compound, case, theory, remark, "majority-channel V d-level centroid in the conduction band, E − E_VBM [eV]", lower edge of the majority-spin V d band in the conduction band relative to the VBM [eV], "top of the vanadium d level, majority spin, in the conduction band, above the valence band edge [eV]", percent occupancy of the majority-spin V d resonant level in the conduction band [%], PDOS weight on V of the majority-spin V-d conduction-band level [%]
Si-site-doped SiGe (F-43m) with 3.7×10²⁰ V atoms per cm³ (1.56% of that sublattice), "ordered alloy, periodic array of neutral dopants, at the undoped r2SCAN lattice, no spin-orbit coupling", r2SCAN, not checked against measurements, 1.29, 1.01, 1.64, 0.0, 42